First-principles data

We ran harmonic transition-state theory on rev-vdW-DF2 on the reaction Ti(CH3CH(CH3)O)4* → Ti(CH3CH(CH3)O)3(CH3C(CH3)O)* + H* on Si-terminated C54-TiSi2(111) precovered with 4.4 I per nm² (slab area 1.82 × 10⁻¹⁴ cm² per cell) (remark: this method missed its lab check on clean surfaces' barriers; may be too fast, as any rise to the separated fragments isn't counted) and found that its log10 of the forward rate constant in s⁻¹ (200 °C) is -0.7, its log10 of the forward rate constant in s⁻¹ (300 °C) is 1.4, its log10 of the forward rate constant in s⁻¹ (400 °C) is 2.8 and its log10 of the reaction probability per collision from the gas (300 °C, if the layer doesn't block it) is -10.5. We ran DD-r2SCAN on a complex of substitutional O on the P site and substitutional Cd on the Ga site in 3C-GaP (charge-state-specific ground-state geometry) (remark: not checked against measurements) and found that its relaxation volume (charge 0) is -8.6 Å³, its slope of the formation energy with tensile biaxial strain in the (001) plane (charge 0) is 56 meV/%, its slope of the formation energy with tensile strain under uniaxial stress along [110] (charge 0, minimum over orientations) is 18 meV/% and its slope of the formation energy with tensile strain under uniaxial stress along [110] (charge 0, maximum over orientations) is 36 meV/%. When the reaction Al(iPr-amd)* → Al* + iPr-amd* on Al-terminated Ni2Al3(10-11) (iPr-amd: N,N'-diisopropylacetamidinate) is calculated with rev-vdW-DF2 (remark: this method missed its lab check; DFT didn't follow the whole path), the activation barrier from the adsorbed reactant is 0.83 eV. When the reaction Cu(acac)2(g) + 2/3 NH3(g) → Cu(s) + 2 CH3CCH(g) + 2 CH2CO(g) + 1/3 N2(g) + 2 H2O(g) (acac: acetylacetonate) is calculated with optB88-vdW//rev-vdW-DF2 (remark: this method missed its lab check, putting depositions too far uphill), the electronic reaction energy is 6.10 eV, the reaction free energy with each gas at 1 bar (200 °C) is 1.90 eV, the reaction free energy with each gas at 1 bar (300 °C) is 1.13 eV and the reaction free energy with each gas at 1 bar (400 °C) is 0.36 eV. We ran LDA on polar orthorhombic (Pca21) ZrO2 with La on 3.12% of the cation sites and V on 3.12% of the cation sites (stress-free, one quasi-random Zr30LaVO64 cell, uniform polarization reversal with oxygen crossing the cation planes, through Pbcm) (remark: the same calculation in r2SCAN+rVV10 missed its lab check; real films switch at far lower fields) and found that its intrinsic coercive field from the path's steepest slope (forward) is 13.1 MV/cm and its intrinsic coercive field from the path's steepest slope (backward) is 11.7 MV/cm. When a complex of substitutional Zn on the In site and substitutional Si on the In site in bixbyite In2O3 (charge +1, spin 1/2, on the In site with 6 O at a mean 2.19 Å and the In site with 6 O at a mean 2.19 Å, about C1 symmetry, nucleus: O with 1 Si at 1.65 Å and 1 In at 2.33 Å, 2.23 Å from the atom with the most spin) is calculated with HSE06 (remark: a lower, rearranged state exists), the principal ¹⁷O hyperfine value (smallest in size) is 19.9 MHz, the principal ¹⁷O hyperfine value (middle in size) is 20.4 MHz, the principal ¹⁷O hyperfine value (largest in size) is -186 MHz and the core-polarization part of the isotropic ¹⁷O hyperfine coupling is 58.7 MHz. We ran PBEsol on vacancy-assisted diffusion of substitutional In on Be sites in wurtzite BeO (P63mc, no. 186) (path: the lowest for long-range travel within one plane, charge -1) (remark: not checked against measurements) and found that its migration barrier is 2.04 eV. We ran r2SCAN + T-matrix and Boltzmann transport on substitutional Mo on the Al site in w-AlN (1 × 10^20 defects per cm^3, each with charge -1 and 4 unpaired electrons, no phonon scattering by free carriers) (remark: this method missed its lab check on dopants that give free carriers; the defect's scattering is probably a little low; leaves out scattering by the defect's spin or reorientation; rough, as an atom is too loosely held to be harmonic) and found that its mean phonon-defect scattering rate from the force-constant change alone (2 THz) is 13 ns⁻¹, its mean phonon-defect scattering rate from the force-constant change alone (3 THz) is 40 ns⁻¹, its mean phonon-defect scattering rate from the force-constant change alone (4 THz) is 69 ns⁻¹, its mean phonon-defect scattering rate from the force-constant change alone (6 THz) is 140 ns⁻¹, its mean phonon-defect scattering rate from the force-constant change alone (8 THz) is 110 ns⁻¹ and its mean phonon-defect scattering rate from the force-constant change alone (12 THz) is 110 ns⁻¹.